Within r²SCAN on HSE06 geometries, a substitutional Pt atom (Pt_Si) in diamond cubic elemental silicon (charge +1, spin 1/2, about C3v symmetry, nucleus: Si with 4 Si at 2.35 to 2.37 Å, 6.04 Å from the atom with the most spin, mean of 3 alike) is found to have a net spin within the atom's Voronoi cell of 0.038 electrons.
the electron-induced heterolytic cleavage TaCl3Br → TaCl2Br⁺ + Cl⁻ in the gas phase was studied in PBE0-D3(BJ)//ωB97X-D3(BJ) (remark: not checked against measurements), where its thermodynamic energy threshold E_thr at 0 K equals 8.33 eV.
A C-on-O substitution next to a P-on-Si substitution (C_O–P_Si) in α-quartz silicon(IV) oxide (charge +1, spin 1, about C1 symmetry, nucleus: Si with 3 O at 1.60 to 1.61 Å and 1 C at 1.82 Å, 1.82 Å from the atom with the most spin) was studied in DD-PBE0 on HSE06 geometries, where its net spin within the atom's Voronoi cell equals 0.016 electrons.
the SbFCl⁺ + F + 2e⁻ channel in electron ionization of gaseous SbF2Cl was studied in r²SCAN-D4//ωB97X-D3(BJ) (remark: not checked against measurements), where its thermodynamic energy threshold E_thr at 0 K equals 13.29 eV.
An O atom (bonded to 2 In and 2 Zn; 2.78 Å from the defect) at interstitial H (charge -1; as H on metal; nearest metals In at 1.8 Å, In at 2.3 Å, In at 2.4 Å, Zn at 2.7 Å and In at 3.4 Å) in a-InGaZnO (In:Ga:Zn = 5:1:3) was studied in r²SCAN (remark: not checked against measurements; a learned potential made the glass; usually not the lowest form at this charge; includes a lasting rearrangement of the glass; without the cell's charged background, about 0.2 eV higher per unit of positive charge; with the core hole its sign may differ), where its O 1s binding energy shift in the initial-state approximation, relative to the O mean in the pristine film equals -0.14 eV and its initial-state contribution to the O 1s binding energy shift, referenced to the same atom with no defect present equals 0.22 eV.
Within rev-vdW-DF2, surface-bound CO on silicon-terminated NiSi2(111) is found to have a minimum adsorbate–surface C–Si distance of 1.85 angstrom and a C–O bond length in the adsorbate of 1.15 angstrom.
Within optB88-vdW//rev-vdW-DF2, the reaction SiHF2* → SiHF* + F* on Mo(111) (remark: not checked against measurements) is found to have a ΔEr (each adsorbed species calculated separately) of -0.10 eV.
The recoil ejection of O from the surface of bare α-MoO3(010) (1.29 nm² slab at 0 K, outermost O launched along the outward normal, 1 bond to substrate Mo) was studied in r²SCAN molecular dynamics (remark: not checked against measurements), where its outward E_kin of O after escape (estimate for 7.439 eV recoil) equals 0.25 eV and its outward E_kin of O after escape (estimate for 9.837 eV recoil) equals 2.76 eV.